Simulation summary

F on O's site in amorphous In2O3, at an O site originally bonded to In at 2.06 Å, In at 2.13 Å, In at 2.21 Å, In at 2.44 Å / DFT-r2SCAN (remark: a learned potential made the glass; not checked against measurements; one site in one model; in a larger cell the conduction band may take its electrons; the ion has left its site, so it's more like an interstitial near a neutral vacancy; includes a lasting rearrangement of the glass) / (+/−) level's depth below the conduction band minimum -1.57 eV
hydrogen interstitial defect in a-In-Ga-O, In/Ga = 1/2, averaged over sites / DFT-r2SCAN (remark: a learned potential made the glass; not checked against measurements; the RPA puts such levels lower in energy; some of its traps are shallow in r2SCAN, and may ionise in a larger cell) / (+/−) level's depth below the conduction band minimum -0.74 eV / (+1/-1) charge transition level below the conduction band minimum, after any downhill hop in each charge state -0.75 eV
fluorine incorporated in place of oxygen in an amorphous oxide of In, Ga and Zn in the atomic ratio 3:2:1, at an O site with original bond lengths of 1.85 and 1.88 Å (Ga–O) and 2.20 Å (In–O) / DFT-r2SCAN (remark: a learned potential made the glass; not checked against measurements; one site in one model; in a larger cell the conduction band may take its electrons) / (+/−) level's depth below the conduction band minimum -1.31 eV
an O vacancy holding one H in amorphous InGaZnO4 (cooled at 3 K/ps), mean over 3 sites with 1 In + 1 Ga + 1 Zn around the site / DFT-HSE06 (remark: a learned potential made the glass; not checked against measurements; the RPA puts such levels lower in energy; leaves out sites that trap nothing; some of its traps are shallow in r2SCAN, and may ionise in a larger cell) / (+/−) level's depth below the conduction band minimum -0.64 eV / (+1/-1) charge transition level below the conduction band minimum, after any downhill hop in each charge state -0.74 eV
Cl on O's site in amorphous In-Ga-Zn oxide (In:Ga:Zn = 2:3:1), mean over sites / DFT-r2SCAN (remark: a learned potential made the glass; not checked against measurements; some of its traps are shallow in r2SCAN, and may ionise in a larger cell) / (+/−) level's depth below the conduction band minimum -0.68 eV
F_O defect in a-In-Zn-O (In/Zn = 1/3), O site whose first coordination shell was Zn at 1.93, 1.96 and 2.19 Å plus In at 2.17 Å / DD-PBE0 (remark: a learned potential made the glass; not checked against measurements; one site in one model) / (+/−) level's depth below the conduction band minimum -0.63 eV
fluorine incorporated in place of oxygen in an amorphous oxide of In, Ga and Zn in the atomic ratio 4:1:1, on the oxygen site formerly bound to gallium at 1.98 Å, zinc at 2.05 Å and indium at 2.11 and 2.21 Å / HISS (remark: a learned potential made the glass; not checked against measurements; one site in one model; may include the glass's own relaxation) / (+/−) level's depth below the conduction band minimum -0.52 eV
interstitial oxygen in amorphous indium gallium zinc oxide (In:Ga:Zn = 10:1:1), site relaxing to an O–O peroxide dimer in the 0 charge state, with neighbors Ga at 1.87 Å and In at 2.24 Å on one end, two In at 2.21 and 2.30 Å on the other / DD-PBE0 (remark: a learned potential made the glass; not checked against measurements, and a related check on crystals missed; one site in one model) / (0/2−) level's depth below the conduction band minimum 0.60 eV / (0/2−) level relative to the valence band maximum 2.16 eV
oxygen interstitial defect in a-In-Ga-O, In/Ga = 3/1, averaged over sites / HISS (remark: a learned potential made the glass; not checked against measurements, and a related check on crystals missed) / (0/2−) level's depth below the conduction band minimum 1.05 eV / (0/2−) level relative to the valence band maximum 2.16 eV
oxygen vacancy in amorphous In–Zn–O (In:Zn = 2:1), model 6 (168 atoms/cell) / DD-PBE0 (remark: a learned potential made the glass; not checked against measurements) / depth of the thermodynamic transition level ε(+2/0) below the CBM, using the most stable site for each charge -0.07 eV
two H sitting in one O vacancy of amorphous Ga-Zn oxide having Ga:Zn = 2:1, averaged over sites / DD-PBE0 (remark: a learned potential made the glass; not checked against measurements) / (2+/0) level's depth below the conduction band minimum 0.62 eV / (+2/0) charge transition level below the conduction band minimum, after any downhill hop in each charge state 0.69 eV
vanadium on B's site in free-standing monolayer h-BN / DFT-HSE06 (remark: the conduction band edge is a weakly bound state; such values missed their lab check) / (+/0) level's depth below the conduction band minimum 4.75 eV / (0/−) level's depth below the conduction band minimum 1.45 eV
an interstitial O2 molecule in amorphous In-Zn oxide (In:Zn = 5:1), at a site beside a void where it rests at charge 0 as a triplet O2 molecule, with O bonded to no metal, and O bonded to no metal / HSE06 (relaxed in HSE06) (remark: a learned potential made the glass; not checked against measurements, and a related check on crystals missed; one site in one model) / (0/2−) level's depth below the conduction band minimum 0.09 eV / (0/−) level's depth below the conduction band minimum 0.16 eV / (−/2−) level's depth below the conduction band minimum 0.02 eV
N on O's site in amorphous In-Ga-Zn oxide (In:Ga:Zn = 1:3:2), at an O site originally bonded to Ga at 1.87 Å, In at 2.07 Å, In at 2.07 Å / HISS (remark: a learned potential made the glass; not checked against measurements, and a related check on crystals missed; one site in one model) / (+/−) level's depth below the conduction band minimum 1.72 eV / (+/−) level relative to the valence band maximum 2.03 eV
nitrogen incorporated in place of oxygen in an amorphous oxide of In, Ga and Zn in the atomic ratio 2:1:2, original O-site coordination: 1 Zn + 3 In at 2.01, 2.08, 2.19 and 2.24 Å, respectively / HSE06 (relaxed in HSE06) (remark: a learned potential made the glass; not checked against measurements, and a related check on crystals missed; the RPA puts such levels lower in energy; one site in one model) / (+/−) level's depth below the conduction band minimum 0.69 eV
self-trapped holes (peroxide, charge state +2) in amorphous Ga-Zn-O (Ga:Zn = 1:5), on atoms up to a few Å from an O site at the VB top, whose original bonds to Zn measured 1.91, 1.92, 2.06 and 2.08 Å / HSE06 (relaxed in HSE06) (remark: a learned potential made the glass; not checked against measurements, and a related check on crystals missed; one site in one model) / (2+/0) level's depth below the conduction band minimum 2.12 eV / (2+/0) level relative to the valence band maximum 0.42 eV
interstitial oxygen in amorphous indium gallium zinc oxide (In:Ga:Zn = 1:2:1), site with a peroxo group for q = 0, binding Ga (1.87 Å) and Zn (2.22 Å) through one O, Zn (1.96 Å) and In (2.15 Å) through the other / DFT-r2SCAN (remark: a learned potential made the glass; not checked against measurements, and a related check on crystals missed; the RPA puts such levels lower in energy; one site in one model) / (0/2−) level's depth below the conduction band minimum 0.83 eV
self-trapped holes (peroxide, charge state +2) in amorphous In-Ga-O (In:Ga = 2:1), in a few-Å radius around an O site at the VB edge, original nearest neighbors In 2.02 Å, In 2.07 Å, In 2.14 Å / HISS (remark: a learned potential made the glass; not checked against measurements, and a related check on crystals missed; one site in one model) / (2+/0) level's depth below the conduction band minimum 1.86 eV / (2+/0) level relative to the valence band maximum 1.64 eV
nitrogen incorporated in place of oxygen in an amorphous oxide of In, Ga and Zn in the atomic ratio 1:1:2, at an O site with original bond lengths of 1.86 and 1.88 Å (Ga–O) and 1.99 Å (Zn–O) / HSE06 (relaxed in HSE06) (remark: a learned potential made the glass; not checked against measurements, and a related check on crystals missed; one site in one model; includes a lasting rearrangement of the glass) / (+/0) level's depth below the conduction band minimum 1.62 eV / (+/−) level relative to the valence band maximum 1.24 eV / (+/0) level relative to the valence band maximum 0.84 eV
F_O defect in a-In-Zn-O (In/Zn = 1/2), at an O site originally bonded to Zn at 1.95 Å, In at 2.15 Å, In at 2.23 Å, Zn at 2.46 Å, In at 2.48 Å / HISS (remark: a learned potential made the glass; not checked against measurements; one site in one model) / (+/−) level's depth below the conduction band minimum -1.23 eV
O-site vacancy in amorphous quaternary In–Ga–Zn–O, In:Ga:Zn = 1:4:1, model 2 (174 atoms/cell) / HISS (remark: a learned potential made the glass; not checked against measurements) / depth of the thermodynamic transition level ε(+2/0) below the CBM, using the most stable site for each charge 0.40 eV
an interstitial O2 molecule in amorphous In-Ga-Zn oxide (In:Ga:Zn = 4:2:3), at a site beside a void where it rests at charge 0 as a triplet O2 molecule, with O bonded to In at 2.51 Å, In at 2.64 Å, and O bonded to no metal / DFT-HSE06 (remark: a learned potential made the glass; not checked against measurements, and a related check on crystals missed; one site in one model) / (0/2−) level's depth below the conduction band minimum 0.46 eV / (0/−) level's depth below the conduction band minimum 0.76 eV / (−/2−) level's depth below the conduction band minimum 0.17 eV
N_O defect in amorphous Ga2O3, at an O site with original Ga–O bond lengths of 1.86, 1.86 and 1.91 Å / HISS (remark: a learned potential made the glass; not checked against measurements, and a related check on crystals missed; a single hole may be bound too weakly; one site in one model) / (0/−) level's depth below the conduction band minimum 2.16 eV / (0/−) level relative to the valence band maximum 2.57 eV
oxygen interstitial defect in a-Ga-Zn-O, Ga/Zn = 5/1, at a site where it rests at charge 0 as a peroxide ion, with O bonded to Ga at 1.94 Å, Ga at 2.27 Å, and O bonded to Ga at 1.92 Å, Zn at 2.25 Å, Ga at 2.32 Å / DFT-HSE06 (remark: a learned potential made the glass; not checked against measurements, and a related check on crystals missed; the RPA puts such levels lower in energy; one site in one model) / (0/2−) level's depth below the conduction band minimum 1.86 eV
O-site vacancy in amorphous quaternary In–Ga–Zn–O, In:Ga:Zn = 3:1:2, model 7 (168 atoms/cell) / DFT-r2SCAN (remark: a learned potential made the glass; not checked against measurements; the RPA puts such levels lower in energy) / depth of the thermodynamic transition level ε(+2/0) below the CBM, using the most stable site for each charge -0.76 eV
Cl on O's site in amorphous In-Ga-Zn oxide (In:Ga:Zn = 1:1:4), at an O site originally bonded to Zn at 1.91 Å, Zn at 1.92 Å, In at 2.08 Å / HSE06 (relaxed in HSE06) (remark: a learned potential made the glass; not checked against measurements; one site in one model; includes a lasting rearrangement of the glass) / (+/−) level's depth below the conduction band minimum -0.59 eV
O2 molecule at an interstitial site in amorphous InGaZnO with an In:Ga:Zn ratio of 3:1:1, site next to a void, relaxing at q = 0 to triplet O2 with no O–metal bonds / HSE06 (relaxed in HSE06) (remark: a learned potential made the glass; not checked against measurements, and a related check on crystals missed; one site in one model) / (0/2−) level's depth below the conduction band minimum 0.02 eV / (0/−) level's depth below the conduction band minimum -0.14 eV / (−/2−) level's depth below the conduction band minimum 0.19 eV
interstitial H in amorphous In-Ga-Zn oxide (In:Ga:Zn = 2:2:1), mean over sites / HISS (remark: a learned potential made the glass; not checked against measurements) / +1/-1 charge-state transition level measured downward from the CBM (non-hydride configurations excluded at -1) -0.60 eV
interstitial molecular O2 in amorphous indium zinc oxide (In:Zn = 1:5), averaged over void-adjacent sites / HISS (remark: a learned potential made the glass; not checked against measurements, and a related check on crystals missed) / (−/2−) level's depth below the conduction band minimum 0.80 eV
+2 charged peroxide defect (self-trapped holes) in amorphous indium gallium zinc oxide (In:Ga:Zn = 2:1:1), on atoms within a few Å of an O site at the VBM, initially bonded to Ga (1.88 Å), Zn (1.88 Å) and Zn (1.91 Å) / HISS (remark: a learned potential made the glass; not checked against measurements, and a related check on crystals missed; one site in one model) / (2+/0) level's depth below the conduction band minimum 2.00 eV / (2+/0) level relative to the valence band maximum 1.25 eV
N_O defect in a-Ga-Zn-O (Ga/Zn = 1/1), oxygen site, original nearest neighbors: Ga 1.79 Å, Zn 1.90 Å, Zn 1.95 Å / HSE06 (relaxed in HSE06) (remark: a learned potential made the glass; not checked against measurements, and a related check on crystals missed; one site in one model; includes a lasting rearrangement of the glass) / (+/0) level's depth below the conduction band minimum 1.31 eV / (+/−) level relative to the valence band maximum 1.71 eV / (+/0) level relative to the valence band maximum 1.56 eV
N_O defect in a-In-Ga-O (In/Ga = 1/5), O site, d(O–Ga) = 1.91, 2.06, 2.07 Å and d(O–In) = 2.33 Å in the defect-free cell / DFT-r2SCAN (remark: a learned potential made the glass; not checked against measurements, and a related check on crystals missed; a single hole may be bound too weakly; one site in one model) / (+/0) level's depth below the conduction band minimum 1.34 eV / (0/−) level's depth below the conduction band minimum 1.52 eV / (+/0) level relative to the valence band maximum 0.74 eV / (0/−) level relative to the valence band maximum 0.57 eV